Computed values

[r2SCAN] Au4Sc3Zn2 [No. 38]: interband ε2 at 3 eV = 9.6, interband ε2 at 5 eV = 7.6
[r2SCAN] Al4Ca3Ga2 [No. 12]: interband ε2 at 3 eV = 16, interband ε2 at 5 eV = 4.7
[r2SCAN] Ga2InIr5Y2 [No. 127]: interband ε2 at 0.5 eV = 47, interband ε2 at 0.75 eV = 50, interband ε2 at 1 eV = 38, interband ε2 at 1.25 eV = 33, interband ε2 at 1.5 eV = 23, interband ε2 at 2 eV = 16
[r2SCAN] CoNiScTi [No. 216]: interband ε2 at 3 eV = 16, interband ε2 at 5 eV = 10
[r2SCAN] SrPdAl4 [Cmcm]: interband ε2 at 0.5 eV = 65, interband ε2 at 0.75 eV = 55, interband ε2 at 1 eV = 38, interband ε2 at 1.25 eV = 34, interband ε2 at 1.5 eV = 26, interband ε2 at 2 eV = 22
[r2SCAN] Ir2MgO6Pd [No. 65]: interband ε2 at 3 eV = 6.6, interband ε2 at 5 eV = 5.2
[r2SCAN] Pt3Pu5 [No. 193]: interband ε2 at 3 eV = 13, interband ε2 at 5 eV = 8.6
[r2SCAN] CuPd9Sb2 [No. 123]: interband ε2 at 0.5 eV = 62, interband ε2 at 0.75 eV = 59, interband ε2 at 1 eV = 66, interband ε2 at 1.25 eV = 57, interband ε2 at 1.5 eV = 40, interband ε2 at 2 eV = 26
[r2SCAN] MgHf2In3 [Cmmm]: interband ε2 at 3 eV = 18, interband ε2 at 5 eV = 8.7
[r2SCAN] CoPY [No. 194]: interband ε2 at 3 eV = 4.6, interband ε2 at 5 eV = 9.1
[r2SCAN] LaPd5Sn2 [No. 71]: interband ε2 at 3 eV = 9.3, interband ε2 at 5 eV = 5.7
[r2SCAN] AuSb2Ti6 [No. 189]: interband ε2 at 0.5 eV = 41, interband ε2 at 0.75 eV = 43, interband ε2 at 1 eV = 38, interband ε2 at 1.25 eV = 39, interband ε2 at 1.5 eV = 28, interband ε2 at 2 eV = 20
[r2SCAN] ZrNbB2 [Amm2]: interband ε2 at 3 eV = 15, interband ε2 at 5 eV = 13
[r2SCAN] cubic perovskite BaBiO3: interband ε2 at 0.5 eV = 0.00, interband ε2 at 0.75 eV = 0.00, interband ε2 at 1 eV = 0.00, interband ε2 at 1.25 eV = 0.00, interband ε2 at 1.5 eV = 0.00, interband ε2 at 2 eV = 0.00
[r2SCAN] CuPd2Zr3 [No. 123]: interband ε2 at 3 eV = 6.2, interband ε2 at 5 eV = 11
[r2SCAN] Ga16Os7Zr6 [No. 225]: interband ε2 at 3 eV = 10, interband ε2 at 5 eV = 12